First-principles data

* Pca2₁ Hf0.5Zr0.5O2 with 3.12% Ba on cation sites, compensated by vacancies on 1.56% of O sites, film orientation (111), biaxial strain -2%, one Zr16Hf15BaO63 SQS, switching path: uniform, via Pbcm, oxygen through the cation planes: PBEsol (remark: not checked against measurements) energy barrier to polarisation reversal, ΔE_b 126.0 meV per formula unit, ΔE between final and initial polarization states, E_final − E_initial, with dopants kept on their original sites -4.3 meV per formula unit, ferroelectric polarization P_s along c, half of the total reversal 2P_s 62.0 μC/cm²